DFT results

Within PBEsol+U, monoclinic Ba3IrO6Zn in C2/c, No. 15 (remark: without LO-TO splitting) is found to have a top zone-centre optical mode of 620 cm^-1.